PET-OMAD-S (machine-learned potential) predicts that Al2SnSe in I-42d has an E_f of -0.2 eV per atom.
GGA-PBEsol predicts that monoclinic silver cadmium bismuth oxide Ag3Cd2BiO6 in C2/m has an atomic volume of 16 A^3/atom.